Simulation summary

According to r²SCAN+rVV10, amorphous Zn54Si30Sn16 oxide (remark: a learned potential made the glass) has a ρ of 4.664 g cm⁻³, a Young's modulus of elasticity of 90.3 GPa, an average coordination number of the cations of 4.45, a bond length (mean) of 1.908 angstrom and a formation energy per atom of -2.10 eV/atom.
At the r²SCAN+rVV10 level, glassy Ge$_{27}$Sb$_{18}$Te$_{55}$ (remark: a learned potential made the glass) shows a ρ of 5.636 g cm⁻³, a Young's modulus of elasticity of 24.3 GPa, an average coordination number of 2.81, a bond length (mean) of 2.797 angstrom and a formation energy per atom of 0.0355 eV/atom.
At the a learned potential level, glassy As$_{41}$S$_{50.7}$Te$_{8.3}$ shows a ρ of 3.389 g cm⁻³, an atomic number density ρ$_{0}$ of 35.49 atoms/nm³ and an average coordination number of 2.423.
At the r²SCAN+rVV10 level, glassy 25.2Al$_{2}$O$_{3}$–21.1Ta$_{2}$O$_{5}$–37.4HfO$_{2}$–16.3La$_{2}$O$_{3}$ (mol%) (remark: a learned potential made the glass) shows a ρ of 6.775 g cm⁻³, a Young's modulus of elasticity of 102 GPa, an average coordination number of the cations of 5.79, a bond length (mean) of 2.106 angstrom and a formation energy per atom of -3.41 eV/atom.